Calculated properties

Ir₂Cu₃ in P3̄m1 by r2SCAN -> enthalpy of formation 0.06 eV atom⁻¹
Cs₃Mo₂O₈ in C2/m by r²SCAN+U -> enthalpy of formation -2.01 eV atom⁻¹